Compound	System	Method	Remark	Result
monolayer H-MoTe2 on a polar monolayer of α-In2Se3-type Ga2S3	1×1 on 1×1 cells, the polar layer strained to fit, the polar layer's dipole away from H-MoTe2, which lies on its sixfold side	rev-vdW-DF2	not checked against measurements	calculated energy gap 0.27 eV
antipolar orthorhombic (Pbca) ZrO2 with Nd on 18.8% of the cation sites and compensating vacancies on 4.69% of the O sites	stress-free, one quasi-random Zr26Nd6O61 cell	PBEsol	not checked against measurements; 4f levels left out	calculated energy gap (counting any defect levels) 3.56 eV
a (001) superlattice of anatase TiO2 and ZrO2	2 and 2 cation planes in turn, stress-free, space group P21/m	DD-PBE0 on r2SCAN+rVV10 geometries	not checked against measurements	calculated energy gap 4.39 eV
rutile-structured TiO2 with Ti-site co-substitution of 1 Al and 1 Sb per 16-f.u. supercell	lowest arrangement found, stress-free, space group Fmm2	DD-PBE0 on r2SCAN+rVV10 geometries	not checked against measurements	calculated energy gap 3.04 eV
monoclinic (P21/c) HfO2 with Sc on 3.12% of the cation sites and F on 1.56% of the anion sites	stress-free, one quasi-random Hf31ScO63F cell	r2SCAN+rVV10	not checked against measurements	calculated energy gap (counting any defect levels) 4.59 eV
AlN in the flat-layer P6_3/mmc-type hexagonal structure (planarity imposed), 25% of cation sites occupied by La	fully relaxed, single Al36La12N48 SQS	r2SCAN+rVV10	the same calculation in HSE06 missed its lab check	calculated energy gap (counting any defect levels) 1.69 eV
Hf0.5Zr0.5O2:La (6.25 cat%) in the monoclinic P21/c phase with compensating V_O on 1.56% of sites	-3% biaxial strain relative to the polar phase's (111) plane, lowest-energy orientation for this phase, one Hf15Zr15La2O63 SQS cell	HSE06 on r2SCAN+rVV10 geometries	not checked against measurements	calculated energy gap (counting any defect levels) 5.16 eV
wurtzite AlN doped with 8.33% In on the cation sites, with the dopants aligned in continuous columns along the c axis	homogeneous ferroelectric switching via the layered hexagonal (h-BN-like) state, Al44In4N48 supercell, zero external stress	HSE06 on r2SCAN+rVV10 geometries	-	calculated energy gap (at the transition state) 3.99 eV
layered hexagonal ZnO, held flat	lattice-matched in plane to wurtzite (0001), biaxially strained by +1%	HSE06 on r2SCAN+rVV10 geometries	this method missed its lab check	calculated energy gap 2.86 eV
Ruddlesden–Popper (RP) compound Ca2ZrO4	(001)-oriented film, +2% in-plane biaxial strain, Pbca phase	PBEsol	not checked against measurements	calculated energy gap 3.75 eV
(Y,Gd):HfO2, tetragonal P42/nmc, 3.12% Y plus 3.12% Gd cation-site substitution with compensating vacancies on 1.56% of O sites	fully relaxed, single Hf30YGdO63 SQS	HSE06	not checked against measurements; the tetragonal cell is distorted, and is tetragonal only on average; 4f levels left out	calculated energy gap (counting any defect levels) 6.08 eV
r-TiO2 (rutile phase)	space group P1, (101) layer strained 50% of the way from its unstrained lattice to that of MoO2	LDA	not checked against measurements; its symmetry isn't settled	calculated energy gap 1.90 eV